We ran r2SCAN meta-GGA on the point defect V_Ti (q = 0) (site 2 of 3) in TiCu2Al in P4mm, No. 99 (48-site supercell, all Δμ = 0 relative to the elemental phases) (remark: doubtful) and found that its defect formation enthalpy ΔHf is 3.46 eV.
When the point defect Y_Al (q = 0) in YNb2Al4 in I4/mmm, No. 139 (28-site supercell, all Δμ = 0 relative to the elemental phases) is calculated with DFT (PBEsol), the defect formation enthalpy ΔHf is 2.23 eV.
We ran HSE06 hybrid DFT on the point defect V_Ca (q = 0) (3-fold site) in SrCa2Cu2 in Cc, No. 9 (30-site supercell, all Δμ = 0 relative to the elemental phases) (remark: doubtful: it includes the strain energy of another functional's geometry) and found that its defect formation enthalpy ΔHf is 1.22 eV.
We ran DFT (PBEsol) on the point defect Ni_i (q = 0) in nickelous sulfate in Cmcm, No. 63 (36-site supercell, all Δμ = 0 relative to the elemental phases) (remark: not the ground state) and found that its defect formation enthalpy ΔHf is 2.41 eV.
We ran DFT (PBEsol) on the point defect V_As (q = 0) (4-fold site) in Sr3Cu2Zn2As4 in P-3m1, No. 164 (33-site supercell, all Δμ = 0 relative to the elemental phases) and found that its defect formation enthalpy ΔHf is 2.77 eV.
We ran OFR2 on the point defect V_Hf (q = 0) (8-fold site) in Hf2CoCu3Al2 in P3m1, No. 156 (32-site supercell, all Δμ = 0 relative to the elemental phases) (remark: doubtful: it includes the strain energy of another functional's geometry) and found that its defect formation enthalpy ΔHf is 3.55 eV.
We ran PET-OMat-S (machine-learned potential) on the point defect V_Ni (q = 0) in NiAu4Cu2 in I4/mmm, No. 139 (28-site supercell, all Δμ = 0 relative to the elemental phases) and found that its defect formation enthalpy ΔHf is 0.49 eV.
We ran r2SCAN meta-GGA on the point defect Cu_i (q = 0) in MgCr2Te4 in Fd-3m, No. 227 (28-site supercell, all Δμ = 0 relative to the elemental phases) and found that its defect formation enthalpy ΔHf is 0.81 eV.
We ran N12 on the point defect V_Sb (q = 0) in a sheet of MgSb2F8 (33-site supercell, all Δμ = 0 relative to the elemental phases) (remark: doubtful: it includes the strain energy of another functional's geometry) and found that its defect formation enthalpy ΔHf is 6.54 eV.
We ran r²SCAN+SOC on a neutral Pt interstitial in ScPtGe in Pnma (24-atom cell, from the pure elements) (remark: doubtful: it includes the strain energy of another functional's geometry) and found that its defect formation enthalpy ΔHf is 1.71 eV.
We ran PET-OMAD-S (machine-learned potential) on the point defect V_Pb (q = 0) (site 4 of 4) in Pb4Sn3S6Se in Cm, No. 8 (42-site supercell, all Δμ = 0 relative to the elemental phases) and found that its defect formation enthalpy ΔHf is 0.94 eV.
We ran MACE-MPA-0 (machine-learned potential) on the point defect Pb_Zr (q = 0) in lead(II) zirconate in Imma, No. 74 (30-site supercell, all Δμ = 0 relative to the elemental phases) and found that its defect formation enthalpy ΔHf is 7.62 eV.
We ran HSE06 hybrid DFT on the point defect C_i (q = 0) in Hf3TaAl2C2 in P3m1, No. 156 (32-site supercell, all Δμ = 0 relative to the elemental phases) (remark: doubtful: it includes the strain energy of another functional's geometry) and found that its defect formation enthalpy ΔHf is 1.35 eV.
We ran vdW-DF3-opt2 on the point defect V_Cu (q = 0) in Sc8PdCu2 in C2/m, No. 12 (33-site supercell, all Δμ = 0 relative to the elemental phases) (remark: doubtful: it includes the strain energy of another functional's geometry) and found that its defect formation enthalpy ΔHf is 1.36 eV.
When the point defect N_i (q = 0) in Ni6In2N in P4/mmm, No. 123 (36-site supercell, all Δμ = 0 relative to the elemental phases) is calculated with r2SCAN meta-GGA, the defect formation enthalpy ΔHf is 2.39 eV.
We ran HSE06 hybrid DFT on the point defect Al_Ga (q = 0) (next to 3 N and 1 P) in Ga3AlNP3 in P3m1, No. 156 (32-site supercell, all Δμ = 0 relative to the elemental phases) (remark: doubtful: it includes the strain energy of another functional's geometry) and found that its defect formation enthalpy ΔHf is -1.14 eV.
When a neutral Na-on-Sn antisite in Na10SrSn12 in I-43m (46-atom cell, from the pure elements) is calculated with MACE-MPA-0 (machine-learned potential), the defect formation enthalpy ΔHf is 0.48 eV.
When the point defect V_Ag (q = 0) in Hf2AgZn2 in P4/mbm, No. 127 (30-site supercell, all Δμ = 0 relative to the elemental phases) is calculated with HSE06 hybrid DFT (remark: doubtful: it includes the strain energy of another functional's geometry), the defect formation enthalpy ΔHf is 2.21 eV.
When the point defect V_As (q = 0) (site 6 of 6) in GaAlAs2 in Pm, No. 6 (48-site supercell, all Δμ = 0 relative to the elemental phases) is calculated with r²SCAN+SOC (remark: doubtful: it includes the strain energy of another functional's geometry), the defect formation enthalpy ΔHf is 4.04 eV.
When the point defect V_Ca (q = 0) in CaAgBi in Cmc21, No. 36 (24-site supercell, all Δμ = 0 relative to the elemental phases) is calculated with r2SCAN meta-GGA (remark: doubtful), the defect formation enthalpy ΔHf is 2.66 eV.
We ran DFT (PBEsol) on a neutral O vacancy (site 1 of 5) in Ba2VPO7 in Cm (33-atom cell, from the pure elements) and found that its defect formation enthalpy ΔHf is 5.40 eV.
We ran N12 on the point defect V_O (q = 0) (next to 3 Sc and 1 Y) in Y4Sc2O9 in C2/m, No. 12 (30-site supercell, all Δμ = 0 relative to the elemental phases) (remark: doubtful: it includes the strain energy of another functional's geometry) and found that its defect formation enthalpy ΔHf is 6.16 eV.
We ran r2SCAN meta-GGA on the point defect V_Ti (q = 0) (next to 9 Al and 3 Ti) in Ti4NbAl5 in Cm, No. 8 (30-site supercell, all Δμ = 0 relative to the elemental phases) and found that its defect formation enthalpy ΔHf is 2.07 eV.
We ran PET-OMat-S (machine-learned potential) on the point defect V_Cs (q = 0) in CsMgInAs2 in C2/m, No. 12 (30-site supercell, all Δμ = 0 relative to the elemental phases) and found that its defect formation enthalpy ΔHf is 1.92 eV.
We ran HSE06 hybrid DFT on the point defect Vac_Ga (q = 0) (next to 6 Ga, 3 Hf and 3 V) in HfV3Ga2N2 in P3m1, No. 156 (32-site supercell, all Δμ = 0 relative to the elemental phases) (remark: doubtful: it includes the strain energy of another functional's geometry) and found that its defect formation enthalpy ΔHf is 2.71 eV.
When the point defect Ti_Al (q = 0) (next to 8 Al and 4 Ti) in Ti4Al5 in I4/mmm, No. 139 (supercell of 27 atoms, under aluminum-rich conditions) is calculated with r²SCAN+rVV10, the defect formation enthalpy ΔHf is 1.85 eV.
We ran SevenNet-0 (machine-learned potential) on the point defect B_i (q = 0) in Hf5In3 in Cmmm, No. 65 (supercell of 32 atoms, under hafnium-rich conditions) and found that its defect formation enthalpy ΔHf is -1.04 eV.
We ran DFT (PBEsol) on the point defect In_Ga (q = 0) (site 4 of 4) in InGa7P8 in Amm2, No. 38 (32-site supercell, all Δμ = 0 relative to the elemental phases) and found that its defect formation enthalpy ΔHf is 0.72 eV.
When a neutral O vacancy (site 2 of 6) in angelellite (Fe4As2O11) in P-1 (34-atom cell, from the pure elements) is calculated with r²SCAN+rVV10 (remark: not the ground state; doubtful: it includes the strain energy of another functional's geometry), the defect formation enthalpy ΔHf is 2.60 eV.
When a neutral Pt-on-Ag antisite in Pt2AgSe4 in P2/m (28-atom cell, from the pure elements) is calculated with DFT (PBEsol), the defect formation enthalpy ΔHf is 0.63 eV.
When the point defect V_In (q = 0) (site 2 of 4) in ZnIn5Te8 in C2, No. 5 (28-site supercell, all Δμ = 0 relative to the elemental phases) is calculated with r²SCAN+D3(BJ) (remark: doubtful: it includes the strain energy of another functional's geometry), the defect formation enthalpy ΔHf is 0.66 eV.
When the point defect In_i (q = 0) in Y3IrPtAgIn3 in P3, No. 143 (27-site supercell, all Δμ = 0 relative to the elemental phases) is calculated with HSE06 hybrid DFT (remark: doubtful: it includes the strain energy of another functional's geometry), the defect formation enthalpy ΔHf is 2.15 eV.